crystal, symmetry, system, functional, remark, result
amorphous InGaZnO_x (In/Ga/Zn molar ratio 1/2/1), -, "O atom (bonded to 1 In and 2 Ga; 3.64 Å from the defect) (the lower in coupling of 2 such) at interstitial H (charge -1; as a hydroxyl; nearest metals Ga at 2.5 Å, Ga at 2.6 Å, Zn at 2.6 Å, In at 2.8 Å and Ga at 2.8 Å)", HSE06 on r2SCAN geometries, "such values missed their lab check; a learned potential made the glass; it may ionize in a larger cell; metals trap two of the electrons, and in HSE06 such forms are almost never as stable as charge +1; the sign means little, as η is near 1", C_Q (e²qQ/h) of ¹⁷O 3.67 MHz
gaseous InCl2(NH2), -, name: amidodichloroindium, CCSD(T)//ωB97X-D3(BJ), not checked against measurements, first vertical ionization energy 10.27 eV; adiabatic ionisation potential (AIP) 9.42 eV; vertical EA 0.56 eV; AEA 1.75 eV; anion VDE 3.01 eV
amorphous InGaZnO4 of low density (5.53 g/cm³), -, "O atom (bonded to 2 In and 2 Zn; 2.58 Å from the defect) at an O vacancy holding two H (charge 0; as two H on metals; the missing O was bonded to 2 In and 2 Zn; nearest metals In at 2.0 Å, Zn at 2.2 Å, In at 2.3 Å, Zn at 2.5 Å and Zn at 3.5 Å)", LAK on r2SCAN geometries, such values missed their lab check; a learned potential made the glass, C_Q (e²qQ/h) of ¹⁷O 1.79 MHz
alpha-quartz SiO2, P3221, "magnesium-hydrogen pair (Mg(Si)–H(i)), spin state with total moment 1 μB for defect charge +2 and 0 μB for defect charge +1", HISS, it has rearranged away from the named sites; the same atoms are lower as another defect; such values missed their lab check, "E(q = +2, Req of q = +1) − E(q = +2, Req of q = +2) 1.57 eV; Huang–Rhys factor in charge state +2, starting from the geometry of charge state +1 36; energy of the effective phonon mode at charge +2, 1D configuration coordinate for the +2/+1 transition 37 meV; E(q = +1, Req of q = +2) − E(q = +1, Req of q = +1) 1.78 eV; Huang–Rhys factor in charge state +1, starting from the geometry of charge state +2 35; energy of the effective phonon mode at charge +1, 1D configuration coordinate for the +2/+1 transition 45 meV"